Simulation summary

* BaLaGaO4 [P212121]: r²SCAN (remark: signs depend on the cell's orientation) piezoelectric strain coefficient (d14) 0.0 pC/N, piezoelectric strain coefficient (d25) -1.1 pC/N, piezoelectric strain coefficient (d36) 2.6 pC/N
* Cd2OS [I-42d, no. 122]: r²SCAN (remark: signs depend on the cell's orientation) piezoelectric strain coefficient (d14) -19.9 pC/N, piezoelectric strain coefficient (d36) -25.1 pC/N
* half-Heusler zirconium nickel tin: r²SCAN (remark: signs depend on the cell's orientation) piezoelectric strain coefficient (d14) -1.2 pC/N
* AgIn5Se4S4 [P-42m, no. 111]: r2SCAN+rVV10 and r2SCAN (remark: signs depend on the cell's orientation) piezoelectric strain coefficient (d14) 14.1 pC/N, piezoelectric strain coefficient (d36) 10.5 pC/N
* GeRuSe [Pmn21, no. 31]: r²SCAN (remark: signs depend on the cell's orientation) piezoelectric strain coefficient (d15) 1.5 pC/N, piezoelectric strain coefficient (d24) 5.1 pC/N, piezoelectric strain coefficient (d31) 0.5 pC/N, piezoelectric strain coefficient (d32) 1.2 pC/N, piezoelectric strain coefficient (d33) 2.0 pC/N
* GaAlP2 [I-42d, no. 122]: r²SCAN (remark: signs depend on the cell's orientation) piezoelectric strain coefficient (d14) -0.9 pC/N, piezoelectric strain coefficient (d36) -0.9 pC/N
* FePdTeO6 [P42nm, no. 102]: PBEsol+U (remark: signs depend on the cell's orientation) piezoelectric strain coefficient (d15) 3.1 pC/N, piezoelectric strain coefficient (d31) 3.3 pC/N, piezoelectric strain coefficient (d33) -4.5 pC/N
* Ag2SiP2 [I-42d, no. 122]: r²SCAN (remark: signs depend on the cell's orientation) piezoelectric strain coefficient (d14) -1.5 pC/N, piezoelectric strain coefficient (d36) -10.0 pC/N